Calculated properties

Within r²SCAN+rVV10, monoclinic HgOsO4 [C2/c] is found to have a reflectance (450 nm) of 13 %, a reflectance (550 nm) of 32 %, a reflectance (633 nm) of 38 % and a reflectance (650 nm) of 38 %.
Within r2SCAN, YNiZnSi2 [I-4m2] is found to have a reflectance (450 nm) of 47 %, a reflectance (550 nm) of 43 %, a reflectance (633 nm) of 51 % and a reflectance (650 nm) of 53 %.
rhombohedral SrPdAu2 [R-3m] was studied in r2SCAN, where its reflectance (450 nm) equals 52 %, its reflectance (550 nm) equals 52 %, its reflectance (633 nm) equals 56 % and its reflectance (650 nm) equals 57 %.
rhombohedral Gd2PtAl6Si4 [R-3m] was studied in r2SCAN, where its reflectance (450 nm) equals 48 %, its reflectance (550 nm) equals 50 %, its reflectance (633 nm) equals 52 % and its reflectance (650 nm) equals 52 %.
tetragonal SrMnC [P4/nmm] was studied in r²SCAN+rVV10, where its reflectance (450 nm) equals 26 %, its reflectance (550 nm) equals 39 %, its reflectance (633 nm) equals 47 % and its reflectance (650 nm) equals 48 %.
Within r2SCAN, tetragonal Mg3HfRh4 [P4/mmm] is found to have a reflectance (450 nm) of 51 %, a reflectance (550 nm) of 57 %, a reflectance (633 nm) of 58 % and a reflectance (650 nm) of 58 %.
hexagonal CeNiZn [P-62m] was studied in r2SCAN, where its reflectance (450 nm) equals 55 %, its reflectance (550 nm) equals 54 %, its reflectance (633 nm) equals 57 % and its reflectance (650 nm) equals 58 %.
Within r2SCAN, orthorhombic MgPt2Al5 [Immm] is found to have a reflectance (450 nm) of 57 %, a reflectance (550 nm) of 61 %, a reflectance (633 nm) of 63 % and a reflectance (650 nm) of 64 %.
Within r²SCAN+rVV10, BaPtBi [C2/m] is found to have a reflectance (450 nm) of 36 %, a reflectance (550 nm) of 42 %, a reflectance (633 nm) of 43 % and a reflectance (650 nm) of 44 %.
Within r2SCAN, SrAu2Ga3 [C2/m] is found to have a reflectance (450 nm) of 58 %, a reflectance (550 nm) of 65 %, a reflectance (633 nm) of 66 % and a reflectance (650 nm) of 66 %.
Within r2SCAN, tetragonal SrAg2In2 [I4/mmm] is found to have a reflectance (450 nm) of 62 %, a reflectance (550 nm) of 65 %, a reflectance (633 nm) of 67 % and a reflectance (650 nm) of 67 %.
tetragonal Ta2WFe [P4/mmm] was studied in r2SCAN, where its reflectance (450 nm) equals 56 %, its reflectance (550 nm) equals 56 %, its reflectance (633 nm) equals 55 % and its reflectance (650 nm) equals 54 %.
Within r2SCAN, monoclinic Cu6AuZn2 [C2/m] is found to have a reflectance (450 nm) of 47 %, a reflectance (550 nm) of 73 %, a reflectance (633 nm) of 91 % and a reflectance (650 nm) of 93 %.
Within r2SCAN, rhombohedral Y8NiSe3S4 [R-3m] is found to have a reflectance (450 nm) of 22 %, a reflectance (550 nm) of 29 %, a reflectance (633 nm) of 41 % and a reflectance (650 nm) of 44 %.
tetragonal YMgPd2 [P4/mmm] was studied in r2SCAN, where its reflectance (450 nm) equals 44 %, its reflectance (550 nm) equals 53 %, its reflectance (633 nm) equals 61 % and its reflectance (650 nm) equals 62 %.
Within r2SCAN, BaNiN [P4/mmm] is found to have a reflectance (450 nm) of 34 %, a reflectance (550 nm) of 40 %, a reflectance (633 nm) of 41 % and a reflectance (650 nm) of 41 %.
tetragonal CaAuZn2Sn [I4mm] was studied in r2SCAN, where its reflectance (450 nm) equals 57 %, its reflectance (550 nm) equals 55 %, its reflectance (633 nm) equals 55 % and its reflectance (650 nm) equals 53 %.
Within r²SCAN+rVV10, inverse perovskite La3InO is found to have a reflectance (450 nm) of 61 %, a reflectance (550 nm) of 56 %, a reflectance (633 nm) of 63 % and a reflectance (650 nm) of 64 %.
Within r²SCAN+rVV10, 1T'-WTe2 [P21/m] is found to have a reflectance (450 nm) of 41 %, a reflectance (550 nm) of 37 %, a reflectance (633 nm) of 36 % and a reflectance (650 nm) of 35 %.
Within r2SCAN, MgZrNi4 [F-43m] is found to have a reflectance (450 nm) of 53 %, a reflectance (550 nm) of 53 %, a reflectance (633 nm) of 60 % and a reflectance (650 nm) of 62 %.
Within r2SCAN, monoclinic SrIrGa [C2/m] is found to have a reflectance (450 nm) of 49 %, a reflectance (550 nm) of 46 %, a reflectance (633 nm) of 43 % and a reflectance (650 nm) of 43 %.
Within r²SCAN+rVV10, trigonal BiPt2Te3 [P-3m1] is found to have a reflectance (450 nm) of 59 %, a reflectance (550 nm) of 58 %, a reflectance (633 nm) of 57 % and a reflectance (650 nm) of 57 %.
tetragonal CrMn2Fe [P4/mmm] was studied in r2SCAN, where its reflectance (450 nm) equals 55 %, its reflectance (550 nm) equals 53 %, its reflectance (633 nm) equals 50 % and its reflectance (650 nm) equals 50 %.
monoclinic BaAg3Ga2 [C2/m] was studied in r2SCAN, where its reflectance (450 nm) equals 52 %, its reflectance (550 nm) equals 65 %, its reflectance (633 nm) equals 72 % and its reflectance (650 nm) equals 72 %.